Pd3AuIn5Sn3 (Cm)
functional: DFT (r2SCAN)
average volume per atom: 22.5 Å^3/atom

Ta2MnNi (P4/mmm)
functional: PET-OMat-S (machine-learned potential)
ΔEf: -0.17 eV atom⁻¹

Sr2AgCd (P21/m)
functional: PET-OMat-S (machine-learned potential)
ΔEf: -0.32 eV atom⁻¹

ordered TiI1.5Br1.5 (Amm2)
functional: HSE06+D3(BJ)
remark: doubtful: it includes the strain energy of another functional's geometry
ΔEf: -1.41 eV atom⁻¹

Y2Pt4InGa (P-3m1)
functional: OFR2
ΔEf: -1.03 eV atom⁻¹

Y2AuCd (Fm-3m)
functional: BLYP
density of electronic states g(E) within roughly 0.2 eV on either side of the Fermi level: 0.815 states/eV per atom
average Fermi velocity: 3.863 10⁵ m/s

cubic K2SnCl6 (Fm-3m)
functional: DFT (r2SCAN)
νH: 0.279
longitudinal sound velocity vl (polycrystalline): 3.225 km s⁻¹
transverse sound velocity vt of the polycrystalline aggregate: 1.787 km s⁻¹
elastic Debye temperature θD: 195.8 K

CuGaS2 (copper thiogallate) (Ima2)
functional: hybrid DFT (HSE06)
calculated bandgap: 0.65 eV
experiment: CuGaS2 (phase not stated): band gap 2.5 eV (single crystal, approximate)

HfPdCuIn (F-43m)
functional: SevenNet-0 (machine-learned potential)
remark: without LO-TO splitting
highest-frequency Γ mode without LO–TO splitting: 150 1/cm

Sc4C3P (R-3m)
functional: DFT (r2SCAN)
average volume per atom: 14.2 Å^3/atom

Co4PdCu (P-6)
functional: EAM (force field)
min. optical phonon freq. at Γ (imag. as negative): 120.0 1/cm

Cs3AuGe4 (Pmmn), (001) in-plane biaxial strain of +1.2%
functional: DFT (PBEsol)
strain energy: 0.838 meV/atom
average in-plane stress (tensile positive): 0.395 GPa